double perovskite MgLa2GeO6 | a calculation of effective masses (r²SCAN on HSE06's structure, without spin-orbit coupling) | hole effective mass in the lightest direction 1.24 m0 | maximum eigenvalue of the hole effective-mass tensor 2.52 m0 | energy separation to the next band at the valence band maximum 0.32 eV | minimum CB to CB+1 separation ΔE_min around the CBM 0.00 eV | minimum VB1–VB2 splitting over states near the VBM 0.14 eV
RbH in P63/mmc | a calculation of effective masses (r²SCAN on HSE06's structure, without spin-orbit coupling) | hole effective mass in the lightest direction 0.50 m0 | maximum eigenvalue of the hole effective-mass tensor 5.51 m0 | energy separation to the next band at the valence band maximum 1.85 eV | minimum CB to CB+1 separation ΔE_min around the CBM 2.78 eV | minimum VB1–VB2 splitting over states near the VBM 1.24 eV
SbAsO4 in P21/m | a calculation of effective masses (r²SCAN on HSE06's structure, without spin-orbit coupling) | hole effective mass in the lightest direction 0.45 m0 | maximum eigenvalue of the hole effective-mass tensor 5.36 m0 | energy separation to the next band at the valence band maximum 0.04 eV | minimum CB to CB+1 separation ΔE_min around the CBM 0.00 eV | minimum VB1–VB2 splitting over states near the VBM 0.00 eV
HgAl2O4 in Fd-3m | a calculation of effective masses (r²SCAN on HSE06's structure, without spin-orbit coupling) | hole effective mass in the lightest direction 1.16 m0 | maximum eigenvalue of the hole effective-mass tensor 1.16 m0 | energy separation to the next band at the valence band maximum 0.00 eV | minimum CB to CB+1 separation ΔE_min around the CBM 2.96 eV | minimum VB1–VB2 splitting over states near the VBM 0.00 eV | magnitude of the exchange splitting of the conduction band edge 0.00 eV
ilmenite-type TiMgO3 | a calculation of effective masses (r²SCAN on HSE06's structure, without spin-orbit coupling) | hole effective mass in the lightest direction 3.443 m0 | maximum eigenvalue of the hole effective-mass tensor 5.258 m0 | energy separation to the next band at the valence band maximum 0.28 eV
BiCuSe2 in R-3m | a calculation of effective masses (r²SCAN on HSE06's structure, without spin-orbit coupling) | hole effective mass in the lightest direction 0.265 m0 | maximum eigenvalue of the hole effective-mass tensor 0.267 m0 | energy separation to the next band at the valence band maximum 0.54 eV
AgKSe in P4/nmm | a calculation of effective masses (r²SCAN on HSE06's structure, without spin-orbit coupling) | hole effective mass in the lightest direction 0.64 m0 | maximum eigenvalue of the hole effective-mass tensor 44.05 m0 | energy separation to the next band at the valence band maximum 0.00 eV | minimum CB to CB+1 separation ΔE_min around the CBM 2.05 eV | minimum VB1–VB2 splitting over states near the VBM 0.00 eV | larger of the average electron and hole effective masses in r2SCAN 0.95 m0
ZrCd3Se2Cl6 in P2 | a calculation of effective masses (r²SCAN on HSE06+D3's structure, without spin-orbit coupling) | hole effective mass in the lightest direction 0.35 m0 | energy separation to the next band at the valence band maximum 0.08 eV | minimum CB to CB+1 separation ΔE_min around the CBM 0.26 eV | minimum VB1–VB2 splitting over states near the VBM 0.03 eV | magnitude of the exchange splitting of the conduction band edge 0.00 eV | energy separation between the VBM and the opposite-spin valence band edge 0.00 eV
anti-Ruddlesden-Popper Ca4Sb2O | a calculation of effective masses (r²SCAN on HSE06's structure, without spin-orbit coupling) | hole effective mass in the lightest direction 0.38 m0 | maximum eigenvalue of the hole effective-mass tensor 0.71 m0 | energy separation to the next band at the valence band maximum 0.00 eV | minimum CB to CB+1 separation ΔE_min around the CBM 0.48 eV | minimum VB1–VB2 splitting over states near the VBM 0.00 eV | larger of the average electron and hole effective masses in r2SCAN 0.45 m0
CuLuS2 in Pnma | a calculation of effective masses (r²SCAN on HSE06's structure, without spin-orbit coupling) | hole effective mass in the lightest direction 0.97 m0 | maximum eigenvalue of the hole effective-mass tensor 1.91 m0 | energy separation to the next band at the valence band maximum 0.01 eV | minimum CB to CB+1 separation ΔE_min around the CBM 0.00 eV | minimum VB1–VB2 splitting over states near the VBM 0.00 eV | larger of the average electron and hole effective masses in r2SCAN 1.39 m0
BaRbAs in P63/mmc | a calculation of effective masses (r²SCAN on HSE06+D3's structure, without spin-orbit coupling) | hole effective mass in the lightest direction 0.13 m0 | maximum eigenvalue of the hole effective-mass tensor 0.47 m0 | energy separation to the next band at the valence band maximum 1.15 eV | minimum CB to CB+1 separation ΔE_min around the CBM 0.34 eV | minimum VB1–VB2 splitting over states near the VBM 1.01 eV
BiSI in C2/m | a calculation of effective masses (r²SCAN on r²SCAN+D3's structure, without spin-orbit coupling) | hole effective mass in the lightest direction 0.73 m0 | maximum eigenvalue of the hole effective-mass tensor 4.31 m0 | DOS effective mass md* for holes 5.54 m0 | energy separation to the next band at the valence band maximum 0.32 eV | minimum VB1–VB2 splitting over states near the VBM 0.00 eV